Formula  Space group  System  Functional  Result
AgNbO3  Pmc21  (210) surface  DFT-r2SCAN  surface energy 0.70 J/m2
ScCo₂In  Pmma, #51  -  DFT-r2SCAN  formation energy -0.28 eV/atom
Nb₃MoB₈  P6/mmm, #191  -  DFT-r2SCAN  formation energy -0.64 eV/atom
YTcRu  Imma, #74  (101) slab  DFT-r2SCAN  surface energy 1.82 J/m2